DFT results

Compound  Space group  Theory  Bulk modulus B0 [GPa]
Ca2TaN3  C2/c  DFT (PBEsol)  128